With MACE-MPA-0 (machine-learned potential), we obtain for Nb4AlB [P4/mcc] a shear modulus (Hill average) of 81.07 GPa, a Young's modulus (Hill average) of 214.1 GPa, an elastic constant C11 of 272.9 GPa, an elastic constant C12 of 140.4 GPa, an elastic constant C13 of 172.8 GPa and an elastic constant C33 of 275.8 GPa.

Calculations on ordered Ba0.5Ca0.5P [P-6m2] with HSE06 yield a shear modulus (Hill average) of 28.44 GPa, a Young's modulus (Hill average) of 70.86 GPa, an elastic constant C11 of 86.57 GPa, an elastic constant C12 of 36.14 GPa, an elastic constant C13 of 21.33 GPa and an elastic constant C33 of 88.55 GPa.

With PET-MAD-S 1.6 (machine-learned potential), we obtain for Ti4Ru8Sn3Ge [Pm-3m] a shear modulus (Hill average) of 127.4 GPa, a Young's modulus (Hill average) of 316.4 GPa, a highest zone-centre vibration of the computed cell of 329.2 cm⁻¹, an energy of mixing from TiRu2Ge and TiRu2Sn in the Fm-3m structure of 6.288 meV/atom, a Poisson's ratio (Hill average) of 0.241 and a longitudinal speed of sound in a polycrystal of 6.131 km/s.

With PET-OMat-S (machine-learned potential), we obtain for DyTi2InGa3 [Fmm2] a shear modulus (Hill average) of 47.42 GPa, a Young's modulus (Hill average) of 120.2 GPa, a highest zone-centre vibration of the computed cell of 268.3 cm⁻¹, an energy of mixing from DyTi2Ga4 and DyTi2In4 in the I4/mmm structure of 22.16 meV/atom, a Poisson's ratio (Hill average) of 0.267 and a longitudinal speed of sound in a polycrystal of 4.516 km/s.